First-principles data

## CaZnAgIn [F-43m]
HSE06 results
bulk modulus: 52 GPa

## RbAu2PSe4 [I222]
HISS+SOC results
bulk modulus: 15 GPa

## bismuth oxyselenide [I4/mmm]
PBEsol results
bulk modulus: 88 GPa

## HfPt2Se5Te [Cm]
rVV10 results
bulk modulus: 38 GPa

## CuBS2 [P21]
PET-OMAD-S (machine-learned potential) results
bulk modulus: 70 GPa

## NbW2C2N [Amm2]
r²SCAN results
bulk modulus: 373 GPa

## Mg3Sc6Hf2Ti [Cmmm]
PBEsol results
remark: doubtful: it relaxed to a cell whose proportions differ from the given one's by over 8%
bulk modulus: 62 GPa

## Sr2Au [I4/mcm]
PET-MAD-S 1.6 (machine-learned potential) results
bulk modulus: 26 GPa

## AlIn3Ge2S2 [C2]
MACE-MPA-0 (machine-learned potential) results
bulk modulus: 52 GPa

## Sr2TeCl2 [P-3m1]
PBEsol results
bulk modulus: 37 GPa

## CsAlTe2 [C2]
PBEsol results
bulk modulus: 9 GPa

## MoRhP [P-62m]
PBEsol results
bulk modulus: 269 GPa

## TiAs2O6Cl2 [P-3]
HSE06+D3(BJ) results
bulk modulus: 15 GPa

## KGaSe2 [I4/mcm]
PBEsol results
bulk modulus: 26 GPa

## Hg3Al3S3IBr2 [P31m]
SOGGA results
bulk modulus: 17 GPa

## Sr4TiSnO8 [C2/m]
PBEsol results
bulk modulus: 128 GPa